Computed values

Task: estimate the DFT-HSE06 result for O6 Ra2 Sr1 Te1 (Fm-3m, no. 225).
Answer: calculated electronic band gap 4.97 eV

Q: What does DFT-HSE06 give for Ag1 O8 Ta3 (C2/c, no. 15)?
A: The calculated electronic band gap is 3.69 eV.

Task: estimate the DFT-HSE06 result for lithium hydroxide (LiOH) (P4/nmm, no. 129).
Answer: calculated electronic band gap 6.04 eV

Q: What does r2SCAN+rVV10 give for Br3 Cs1 Pd1 (P2_1/c, no. 14)?
A: The calculated electronic band gap is 1.29 eV.

Q: What does DFT-HSE06 give for sodium polonide (Na2Po) (Fm-3m, no. 225)?
A: The calculated electronic band gap is 1.99 eV.

Task: estimate the DFT-HSE06 result for RbNb(BO3)2 (R-3m).
Answer: calculated electronic band gap 3.78 eV

Task: estimate the DFT-HSE06 result for sodium hexachloroplumbate (Na2PbCl6) (P-31m, no. 162).
Answer: calculated electronic band gap 2.33 eV

Q: What does DFT-HSE06 give for Cl6 Er1 Lu1 (R-3, no. 148) (remark: 4f levels left out)?
A: The calculated electronic band gap is 6.07 eV.

Q: What does DD-RSH-CAM with spin-orbit coupling give for Li4TeI2 (P-3m1)?
A: The calculated electronic band gap is 4.79 eV.

Task: estimate the DFT-r2SCAN result for Be4 K1 La1 N4 (I4/mcm, no. 140).
Answer: calculated electronic band gap 2.13 eV

Task: estimate the DFT-HSE06 result for boron nitride (BN) (Fmm2, no. 42).
Answer: calculated electronic band gap 4.68 eV
As measured, BN (hexagonal, P63/mmc) has a band gap of 5.9 eV (direct).

Q: What does r2SCAN+rVV10 give for Ba3In2O5Cl2 (I4/mmm)?
A: The calculated electronic band gap is 2.23 eV.

Task: estimate the optB86b-vdW result for zirconium monobromide (ZrBr) (R-3m, no. 166).
Answer: calculated electronic band gap 0.00 eV

Task: estimate the r2SCAN+rVV10 result for Bi1 Ca1 Cl1 O2 (P2_1/m, no. 11).
Answer: calculated electronic band gap 3.92 eV

Q: What does DFT-r2SCAN give for half-Heusler LiMgSb (F-43m, no. 216)?
A: The calculated electronic band gap is 1.53 eV.

Task: estimate the DFT-HSE06 result for Li3 Mg2 Sb1 Te2 (P3m1, no. 156).
Answer: calculated electronic band gap 2.34 eV